Simulation summary

formula & symmetry & system & method & phonon frequency below which 50% of the heat is carried for a grain size of 100 nm [cm^-1] & phonon frequency below which 90% of the heat is carried for a grain size of 100 nm [cm^-1] \\
\hline
AuSbO$_4$ & Cc & temperature: 600 K & r²SCAN & 72 & 178 \\